When InGa4Al2P7 (R3m, rhombohedral) is calculated with PBE0+SOC, the calculated min. direct gap is 2.842 eV.